At the r2SCAN meta-GGA level, Al incorporated on the Si sublattice complexed with O at an interstitial site in 4H-carborundum (4H, q = +1, Si site (4 × C at 1.88–1.89 Å) + C site (4 × Si at 1.88–1.90 Å)) (remark: such values missed their lab check) shows an initial-state Si 2p binding-energy shift from the perfect crystal (mean over 2 atoms 3.0 Å from the defect's centre) of 0.46 eV, an initial-state C 1s binding-energy shift from the perfect crystal (mean over 2 atoms 3.3 Å from the defect's centre) of 0.62 eV, an initial-state Si 2p binding-energy shift from the perfect crystal (mean over 2 atoms 3.6 Å from the defect's centre) of 0.16 eV, an initial-state C 1s binding-energy shift from the perfect crystal (mean over 2 atoms 3.7 Å from the defect's centre) of 0.58 eV, an initial-state Si 2p binding-energy shift from the perfect crystal (one atom 3.8 Å from the defect's centre) of 0.42 eV and an initial-state C 1s binding-energy shift from the perfect crystal (mean over 2 atoms 4.3 Å from the defect's centre) of 0.68 eV.